Simulation summary

Within r2SCAN, Pb$_3$Zn$_3$(TeO$_6$)(PO$_4$)$_2$ (P321) (remark: signs depend on the cell's orientation) is found to have a piezoelectric coefficient e11 of 0.47 C/m² and a piezoelectric coefficient e14 of 0.33 C/m².
Within r2SCAN+rVV10 and r2SCAN, InSnO$_2$F (P4mm) (remark: signs depend on the cell's orientation) is found to have a piezoelectric coefficient e15 of 0.63 C/m², a piezoelectric coefficient e31 of 0.69 C/m² and a piezoelectric coefficient e33 of -0.52 C/m².
Within r2SCAN, KB21H18 (C2) (remark: signs depend on the cell's orientation) is found to have a piezoelectric coefficient e34 of -0.03 C/m² and a piezoelectric coefficient e36 of 0.00 C/m².
Within r2SCAN, LuGaO$_3$ (P6$_3$cm) (remark: signs depend on the cell's orientation) is found to have a piezoelectric coefficient e15 of 0.08 C/m², a piezoelectric coefficient e31 of 0.01 C/m² and a piezoelectric coefficient e33 of -0.11 C/m².
Hf$_2$(PO$_4$)$_2$(SO$_4$) (Cc) was studied in r2SCAN (remark: signs depend on the cell's orientation), where its piezoelectric coefficient e31 equals -0.01 C/m², its piezoelectric coefficient e32 equals -0.04 C/m², its piezoelectric coefficient e33 equals -0.03 C/m² and its piezoelectric coefficient e35 equals 0.07 C/m².
SiSe2 (I-42d) was studied in r2SCAN+rVV10 and r2SCAN (remark: signs depend on the cell's orientation), where its piezoelectric coefficient e14 equals -0.01 C/m² and its piezoelectric coefficient e36 equals 0.11 C/m².
YNbPt$_2$Sn$_2$ (Pmn2$_1$) was studied in r2SCAN (remark: signs depend on the cell's orientation), where its piezoelectric coefficient e15 equals 0.02 C/m², its piezoelectric coefficient e24 equals 0.16 C/m², its piezoelectric coefficient e31 equals -0.03 C/m², its piezoelectric coefficient e32 equals 0.10 C/m² and its piezoelectric coefficient e33 equals 0.11 C/m².
ordered CdSn$_{0.5}$Si$_{0.5}$As$_2$ (I-4) was studied in r2SCAN+rVV10 and r2SCAN (remark: signs depend on the cell's orientation), where its piezoelectric coefficient e14 equals 0.14 C/m², its piezoelectric coefficient e15 equals -0.01 C/m², its piezoelectric coefficient e31 equals -0.04 C/m² and its piezoelectric coefficient e36 equals -0.06 C/m².
YBiV$_2$O$_8$ (I-4m2) was studied in r2SCAN (remark: signs depend on the cell's orientation), where its piezoelectric coefficient e15 equals -0.14 C/m² and its piezoelectric coefficient e31 equals 0.52 C/m².
Nd$_3$TaO$_7$ (C222$_1$) was studied in r2SCAN (remark: signs depend on the cell's orientation), where its piezoelectric coefficient e14 equals -0.18 C/m², its piezoelectric coefficient e25 equals 0.04 C/m² and its piezoelectric coefficient e36 equals -0.24 C/m².
RbSbB$_2$O$_6$ (Cc) was studied in r2SCAN (remark: signs depend on the cell's orientation), where its piezoelectric coefficient e31 equals 0.11 C/m², its piezoelectric coefficient e32 equals -0.25 C/m², its piezoelectric coefficient e33 equals 0.18 C/m² and its piezoelectric coefficient e35 equals 0.09 C/m².
Ga2TeSeS (Cc) was studied in r2SCAN+rVV10 and r2SCAN (remark: signs depend on the cell's orientation), where its piezoelectric coefficient e31 equals 0.01 C/m², its piezoelectric coefficient e32 equals -0.16 C/m², its piezoelectric coefficient e33 equals 0.27 C/m² and its piezoelectric coefficient e35 equals 0.00 C/m².
Within r2SCAN, ordered In$_{0.125}$Al$_{0.875}$N (Cm) (remark: signs depend on the cell's orientation) is found to have a piezoelectric coefficient e31 of 0.00 C/m², a piezoelectric coefficient e32 of 0.15 C/m², a piezoelectric coefficient e33 of -0.12 C/m² and a piezoelectric coefficient e35 of -0.33 C/m².
Within r2SCAN+U and HSE06, NiTiTaO$_6$ (P4$_2$nm) (remark: signs depend on the cell's orientation) is found to have a piezoelectric coefficient e15 of 0.10 C/m², a piezoelectric coefficient e31 of -0.08 C/m² and a piezoelectric coefficient e33 of 0.13 C/m².
Within r2SCAN, Na$_2$ZnSiO$_4$ (Pc) (remark: signs depend on the cell's orientation) is found to have a piezoelectric coefficient e11 of -0.86 C/m², a piezoelectric coefficient e12 of 0.33 C/m², a piezoelectric coefficient e13 of 0.53 C/m², a piezoelectric coefficient e15 of 0.01 C/m², a piezoelectric coefficient e24 of -0.04 C/m² and a piezoelectric coefficient e26 of 0.32 C/m².
Within r2SCAN+U and HSE06, Cr$_4$OF$_{11}$ (P1) (remark: signs depend on the cell's orientation) is found to have a piezoelectric coefficient e21 of 0.04 C/m², a piezoelectric coefficient e22 of -0.05 C/m², a piezoelectric coefficient e23 of -0.02 C/m², a piezoelectric coefficient e24 of -0.05 C/m², a piezoelectric coefficient e25 of 0.03 C/m² and a piezoelectric coefficient e26 of -0.03 C/m².